HSE06 gives Sc2CaZrO6 (space group R3) a calculated band gap of 6.08 eV.

r2SCAN gives C49 hafnium digermanide (ε$_{biax}$ = -1% in the (001) plane) a calculated band gap of 0.00 eV. When unstrained HfGe2 (Cmcm) is measured, the band gap is 0 eV (a metal, no gap).

revTPSS gives TaNbS2Te2 (space group P-6m2) a calculated band gap of 0.00 eV.

PBEsol gives monoclinic Mo$_2$WGeSi$_5$ (space group Cm) a calculated band gap of 0.00 eV.